Simulation summary

La₂C₂Te (#15) by r2SCAN => shear modulus G 28 GPa, E 74 GPa